Calculated properties

Crystal  Symmetry  Theory  Result
V3W3Si2  R32  r2SCAN  elastic constant (C11) 454 GPa; elastic constant (C12) 151 GPa; elastic constant (C13) 163 GPa; elastic constant (C33) 443 GPa; elastic constant (C44) 166 GPa; elastic constant (C14) 22.4 GPa
C6H9ClN2O6S  #4  r²SCAN+rVV10  calculated band gap 4.30 eV
LiBaLaS3  Pnma  r²SCAN+rVV10  mean Bader basin volume (Li) 3.3 Å³; mean Bader basin volume (Ba) 26.1 Å³; mean Bader basin volume (La) 21.2 Å³; mean Bader basin volume (S) 31.1 Å³
YAg4Si2  #65  r2SCAN  formation energy -0.27 eV per atom